[PET-OMat-S (machine-learned potential)] cubic AlP, +3% biaxial (111) strain at constant perpendicular cell length: energy relative to the unstrained cell = 22.69 meV/atom, mean in-plane stress, positive in tension = 5.425 GPa